Computed values

We ran DFT-LDA on orthorhombic AgGe4La2Pt3 (#21) and found that its density of states N(E) averaged over approximately EF ± 0.4 eV is 0.476 states/eV per atom.
We ran WC on hexagonal Al3Au2Y (#191) and found that its density of states N(E) averaged over approximately EF ± 0.4 eV is 0.287 states/eV per atom.